First-principles data

Compound	Symmetry	Method	Computed band gap [eV]
triclinic MoSi7Se8S7Cl	P1	HSE06 hybrid DFT	2.39